Calculated properties

## YZrN₂ (P4/mmm)
LDA results
near-Fermi-level density of states (DOS, window half-width ≈ 0.2 eV): 0.223 states/eV per atom
average Fermi velocity: 8.926 10⁵ m/s

## AgSbTe2 (Cmmm), on the lattice of AuSbTe2
vdW-DF3-opt1 results
near-Fermi-level density of states (DOS, window half-width ≈ 0.2 eV): 0.421 states/eV per atom

## Fe₂CoCuB₄ (Imm2), -0.8% axial strain in the [100] direction
r2SCAN results
near-Fermi-level density of states (DOS, window half-width ≈ 0.2 eV): 0.416 states/eV per atom
spin polarization P close to the Fermi level: -21.98 %
maximum atom-resolved spin moment: 1.235 Bohr magnetons

## Zr₄RhCo (I422)
PBEsol results
near-Fermi-level density of states (DOS, window half-width ≈ 0.2 eV): 1.339 states/eV per atom

## Cu₂STe (I-42d)
HSE06 results
near-Fermi-level density of states (DOS, window half-width ≈ 0.2 eV): 0.522 states/eV per atom

## Ni₃Sb₂ (Ibam), +1% biaxial strain parallel to (001)
PBEsol results
near-Fermi-level density of states (DOS, window half-width ≈ 0.2 eV): 0.472 states/eV per atom
strain energy: 1.960 meV per atom
average in-plane stress (σ_xx + σ_yy)/2 (tensile > 0): 1.998 GPa

## MoGaOF₂ (P4/mmm)
vdW-DF-cx results
near-Fermi-level density of states (DOS, window half-width ≈ 0.2 eV): 0.586 states/eV per atom

## MnFePt2Ni4 (Pmm2)
PBEsol results
near-Fermi-level density of states (DOS, window half-width ≈ 0.2 eV): 0.857 states/eV per atom
spin polarization P close to the Fermi level: -17.98 %
maximum atom-resolved spin moment: 3.355 Bohr magnetons